Task: estimate the DFT-PBEsol result for antisite mixing between the sublattices of tetragonal iron silicide FeSi2 [No. 123] (degree of long-range order 0.74 on a scale from 0 (random) to 1 (ordered), ferromagnetic initial guess) (remark: not fully relaxed).
Answer: typical distance from Fe to the nearest Fe 2.58 Å, typical distance from Fe to the nearest Si 2.27 Å and typical distance from Si to the nearest Si 2.36 Å